Simulation summary

Na2 Pt1 Se2 [#36], +1.2% [010] uniaxial strain; DFT-PBEsol (remark: without LO-TO splitting); highest zone-center phonon 226 cm⁻¹
Cs2 Li4 P1 Sb1 [#25]; DFT-PBEsol (remark: without LO-TO splitting); highest zone-center phonon 451 cm⁻¹
Ga1 In1 P1 Sb1 [#24]; DFT (LDA) (remark: without LO-TO splitting); highest zone-center phonon 326 cm⁻¹
Al1 As3 In3 Sb1 [#8]; hybrid DFT (HSE06) (remark: without LO-TO splitting); highest zone-center phonon 349 cm⁻¹